Computed values

PBE0-D3(BJ)/SMD//B3LYP-D4 predicts that Zr-O bond breaking by HF2⁻(aq) in ZrO2 modeled as a Zr(OH)F2-OZr(OH)3 cluster (plus 3 explicit H2O, etchant conc. 1 M, route beginning with attachment of the incoming group to the metal) (remark: this method missed its lab check; includes the metal's uptake of water; the metal may hold too few waters; forms with a further bridge, which can be much lower, were left out) has a free energy of the product complex with respect to the isolated reactants at 25 °C of -122.5 kJ/mol. r2SCAN-D4/SMD//B3LYP-D4 predicts that the Si–O bond-breaking reaction of HF with the tin silicate cluster Si(OH)3-OSn(OH)3 in water (with 3 extra explicit water molecules and 1 M etchant, via an associative route) (remark: this method missed its lab check; includes the metal's uptake of water; the metal may hold too few waters; forms with a further bridge, which can be much lower, were left out) has a free energy of the product complex with respect to the isolated reactants at 25 °C of -53.5 kJ/mol. ωB97M-V/SMD//B3LYP-D4 gives HF-induced Ge–O bond rupture in the germanium model cluster GeH2(GeH3)–OH in aqueous media (with 3 extra explicit water molecules and 1 M etchant, via an associative route) (remark: this method missed its lab check) a free energy of the product complex with respect to the isolated reactants at 25 °C of 11.3 kJ/mol. LC-ωPBE-D3(BJ)/SMD//B3LYP-D4 gives the aqueous cleavage of the Ti-O bond of Ti(OH)3-OTi(OH)3 (a cluster model of TiO2) by HF2⁻ (4 further explicit waters, etchant at 1 mol/L, a path on which the metal first binds the new group) (remark: this method missed its lab check; includes the metal's uptake of water; the metal may hold too few waters; forms with a further bridge, which can be much lower, were left out) a free energy of the product complex with respect to the isolated reactants at 25 °C of -25.2 kJ/mol. ωB97M-V/SMD//B3LYP-D4 gives the Si-O bond-breaking step in wet etching of SiO2 (modeled by the Si(OH)F2-OSiH3 cluster) by liquid water (pure water, 2 explicit water molecules added, via the associative pathway) (remark: this method missed its lab check) a free energy of the product complex with respect to the isolated reactants at 25 °C of 18.9 kJ/mol. ωB97M-V/SMD//B3LYP-D4 gives F⁻-mediated scission of the B–N bond in B(NH2)2–NHB(NH2)2 in water (boron nitride cluster model) (with 3 extra explicit water molecules and 1 M etchant, via an associative route) (remark: this method missed its lab check) a free energy of the product complex with respect to the isolated reactants at 25 °C of 51.3 kJ/mol. ωB97M-V/SMD//B3LYP-D4 predicts that the cleavage of the Si–Ge bond by aqueous F⁻ in the Si(GeH3)(OH)2-GeH3 cluster model of SiGe (with 2 extra explicit water molecules and 1 M etchant, via an associative route) (remark: this method missed its lab check) has a free energy of the product complex with respect to the isolated reactants at 25 °C of -77.6 kJ/mol. ωB97M-V/SMD//B3LYP-D4 predicts that H3PO4-facilitated water attack on cluster-modeled SiGe (Si(OH)3-GeH3) with Si-Ge bond rupture in an aqueous medium (with 3 extra explicit water molecules and 1 M etchant, via an associative route) (remark: this method missed its lab check) has a free energy of the product complex with respect to the isolated reactants at 25 °C of -70.1 kJ/mol. ωB97M-V/SMD//B3LYP-D4 predicts that water-driven Si-N bond cleavage of SiF2-NH in cyclic SiF2NH(SiH2NH) (SiNx cluster) in aqueous solution (pure water, 3 explicit water molecules added, via the associative pathway) (remark: this method missed its lab check) has a free energy of the product complex with respect to the isolated reactants at 25 °C of -119.3 kJ/mol. ωB97M-V/C-PCM//B3LYP-D4 predicts that Nb-O bond breaking by OH⁻(aq) in Nb2O5 modeled as a NbO(OH)2-ONbO(OH)2 cluster (hydrolytic pathway, 1 M etchant, 3 added explicit waters) (remark: this method missed its lab check; includes the metal's uptake of water; the metal may hold too few waters; forms with a further bridge, which can be much lower, were left out) has a free energy of the product complex with respect to the isolated reactants at 25 °C of -93.7 kJ/mol. LC-ωPBE-D3(BJ)/SMD//B3LYP-D4 gives Si–N bond cleavage in Si(CH2SiH3)(OH)2-NHSiH3 (SiCN cluster model) by OH⁻ and N(CH3)4⁺ in aqueous solution (1 M pre-complexed etchant, +3 explicit H2O, associative route) (remark: this method missed its lab check) a free energy of the product complex with respect to the isolated reactants at 25 °C of -29.5 kJ/mol. PBE0-D3(BJ)/SMD//B3LYP-D4 predicts that the Si-O acid hydrolysis step in wet etching of Ti silicate with aqueous H3O⁺ (cluster model SiF3-OTi(OH)3) (with 3 extra explicit water molecules and 1 M etchant, via an associative route) (remark: this method missed its lab check; includes the metal's uptake of water; the metal may hold too few waters; forms with a further bridge, which can be much lower, were left out) has a free energy of the product complex with respect to the isolated reactants at 25 °C of 24.7 kJ/mol. ωB97M-V/C-PCM//B3LYP-D4 predicts that the aqueous cleavage of the Si-O bond of Si(CH3)(OCH3)(CH2OC(O)(C(CH3)(=CH2)))-OCH3 by acid hydrolysis with H3O⁺ (with 3 extra explicit water molecules and 1 M etchant, via an associative route) (remark: this method missed its lab check) has a free energy of the product complex with respect to the isolated reactants at 25 °C of 24.1 kJ/mol. PBE0-D3(BJ)/SMD//B3LYP-D4 gives the aqueous cleavage of the W-O bond of WO2(OH)-OWO2OH (a cluster model of WO3) by HF (3 further explicit waters, etchant at 1 mol/L, a path on which the metal first binds the new group) (remark: this method missed its lab check; includes the metal's uptake of water; the metal may hold too few waters; forms with a further bridge, which can be much lower, were left out) a free energy of the product complex with respect to the isolated reactants at 25 °C of -13.9 kJ/mol. PBE0-D3(BJ)/SMD//B3LYP-D4 predicts that the aqueous reaction in which water splits the Si-O bond of the Al-silicate cluster Si(OH)3-OAl(OH)2(H2O) (pure water, 3 explicit water molecules added, via the associative pathway) (remark: this method missed its lab check; includes the metal's uptake of water; the metal may hold too few waters; forms with a further bridge, which can be much lower, were left out) has a free energy of the product complex with respect to the isolated reactants at 25 °C of -10.4 kJ/mol. LC-ωPBE-D3(BJ)/SMD//B3LYP-D4 predicts that the aqueous cleavage of the Si-N bond of Si(OSi(OH)3)(OH)2-NHSiH3 (a cluster model of nitride with silica on it) by F⁻ with NH4⁺ (1 M pre-complexed etchant, +3 explicit H2O, associative route) (remark: this method missed its lab check) has a free energy of the product complex with respect to the isolated reactants at 25 °C of -4.9 kJ/mol. ωB97M-V/C-PCM//B3LYP-D4 predicts that In-N bond oxidation in an aqueous medium with Br2 as the oxidizing agent (InN represented by an In(OH)2(H2O)-NH2 cluster) (3 extra explicit H2O, [etchant] = 1 M, multistep oxidation pathway) (remark: this method missed its lab check; includes the metal's uptake of water; the metal may hold too few waters) has a free energy of the product complex with respect to the isolated reactants at 25 °C of -100.0 kJ/mol. ωB97M-V/SMD//B3LYP-D4 gives Si-O bond breaking by H2PO4⁻(aq) in SiO2 modeled as a Si(OSiH3)2(OH)-OH cluster (with 3 extra explicit water molecules and 1 M etchant, via an associative route) (remark: this method missed its lab check) a free energy of the product complex with respect to the isolated reactants at 25 °C of 6.9 kJ/mol. r2SCAN-D4/SMD//B3LYP-D4 gives Si-C scission of SiF3-C2H5 by HF2⁻ in water, modelling a low-k film before or after plasma exposure (with 3 extra explicit water molecules and 1 M etchant, via an associative route) (remark: this method missed its lab check) a free energy of the product complex with respect to the isolated reactants at 25 °C of -104.0 kJ/mol. ωB97M-V/C-PCM//B3LYP-D4 gives aqueous In-O scission with H3PO4 as the etching species (In(OH)2(H2O)-OIn(OH)2(H2O) cluster for In2O3) (plus 3 explicit H2O, etchant conc. 1 M, route beginning with attachment of the incoming group to the metal) (remark: this method missed its lab check; includes the metal's uptake of water; the metal may hold too few waters; forms with a further bridge, which can be much lower, were left out) a free energy of the product complex with respect to the isolated reactants at 25 °C of -100.3 kJ/mol. ωB97M-V/SMD//B3LYP-D4 gives the scission of the germanium–oxygen bond in Ge(OH)3-OSiH3 (a molecular model for the oxide of SiGe) by HF in water (with 6 extra explicit water molecules and 1 M etchant, via an associative route) (remark: this method missed its lab check) a free energy of the product complex with respect to the isolated reactants at 25 °C of 23.4 kJ/mol. LC-ωPBE-D3(BJ)/SMD//B3LYP-D4 gives the cleavage of the In–O bond by aqueous Cl⁻ in the In(OH)2(H2O)-OIn(OH)2(H2O) cluster model of In2O3 (plus 3 explicit H2O, etchant conc. 1 M, route beginning with attachment of the incoming group to the metal) (remark: this method missed its lab check; a structure keeps a stray imaginary mode; includes the metal's uptake of water; the metal may hold too few waters; forms with a further bridge, which can be much lower, were left out) a free energy of the product complex with respect to the isolated reactants at 25 °C of -27.5 kJ/mol. ωB97M-V/C-PCM//B3LYP-D4 gives the oxidation of the Si–Ge bond in Si(OH)3-GeH3 (a cluster model of SiGe) by aqueous H2O2 in the presence of F⁻ (stepwise oxidation by 1 molar preassociated etchant with 3 added explicit waters) (remark: this method missed its lab check) a free energy of the product complex with respect to the isolated reactants at 25 °C of -472.5 kJ/mol. ωB97M-V/SMD//B3LYP-D4 gives the aqueous cleavage of the Si-N bond of the silicon oxynitride cluster model Si(OSiH3)(NH2)2-NHSiH3 by OH⁻ with N(CH3)4⁺ (1 M pre-complexed etchant, +3 explicit H2O, associative route) (remark: this method missed its lab check) a free energy of the product complex with respect to the isolated reactants at 25 °C of -23.8 kJ/mol. LC-ωPBE-D3(BJ)/SMD//B3LYP-D4 gives the aqueous SiF3-N(CH3)2 + HF + H3O⁺ reaction (Si–N cleavage, SiCN cluster model) (1 M pre-complexed etchant, +3 explicit H2O, associative route) (remark: this method missed its lab check) a free energy of the product complex with respect to the isolated reactants at 25 °C of -118.6 kJ/mol. ωB97M-V/SMD//B3LYP-D4 predicts that the breaking of the germanium–silicon bond of GeH(OH)2-SiH3, a cluster mimicking SiGe, by the F⁻ anion with the NH4⁺ cation in water (1 M pre-complexed etchant, +3 explicit H2O, associative route) (remark: this method missed its lab check) has a free energy of the product complex with respect to the isolated reactants at 25 °C of 20.0 kJ/mol. PBE0-D3(BJ)/SMD//B3LYP-D4 gives aqueous Si-O scission with HF as the etching species (Si(OH)2F-OSiH3 cluster for SiO2) (with 2 extra explicit water molecules and 1 M etchant, via an associative route) (remark: this method missed its lab check) a free energy of the product complex with respect to the isolated reactants at 25 °C of 10.6 kJ/mol. r2SCAN-D4/SMD//B3LYP-D4 gives the silicon nitride wet-etch step in which aqueous F⁻ with NH4⁺ breaks the Si-N bond of the model cluster Si(NH2)(OH)2-NHSiH3 (1 M pre-complexed etchant, +3 explicit H2O, associative route) (remark: this method missed its lab check) a free energy of the product complex with respect to the isolated reactants at 25 °C of -47.5 kJ/mol. ωB97M-V/C-PCM//B3LYP-D4 predicts that the aqueous cleavage of the Ge-Ge bond of GeH(OH)2-GeH3 (a cluster model of germanium) by HF2⁻ with NH4⁺ (3 further explicit waters, etchant at 1 mol/L, its parts already together, associative path) (remark: this method missed its lab check) has a free energy of the product complex with respect to the isolated reactants at 25 °C of -15.9 kJ/mol. LC-ωPBE-D3(BJ)/SMD//B3LYP-D4 gives Ga-O bond breaking by H2PO4⁻(aq) in Ga2O3 modeled as a Ga(OH)2(H2O)-OGa(OH)2(H2O) cluster (plus 3 explicit H2O, etchant conc. 1 M, route beginning with attachment of the incoming group to the metal) (remark: this method missed its lab check; includes the metal's uptake of water; the metal may hold too few waters; forms with a further bridge, which can be much lower, were left out) a free energy of the product complex with respect to the isolated reactants at 25 °C of -33.7 kJ/mol. LC-ωPBE-D3(BJ)/SMD//B3LYP-D4 predicts that aqueous Al-As scission with HF as the etching species (Al(OH)2(H2O)-AsH2 cluster for AlAs) (plus 3 explicit H2O, etchant conc. 1 M, route beginning with attachment of the incoming group to the metal) (remark: this method missed its lab check; includes the metal's uptake of water; the metal may hold too few waters) has a free energy of the product complex with respect to the isolated reactants at 25 °C of -108.2 kJ/mol. PBE0-D3(BJ)/SMD//B3LYP-D4 gives Si–Si bond scission by OH⁻ in water for the silicon model cluster SiH(SiH3)2–SiH3 (with 4 extra explicit water molecules and 1 M etchant, via an associative route) (remark: this method missed its lab check) a free energy of the product complex with respect to the isolated reactants at 25 °C of -40.3 kJ/mol.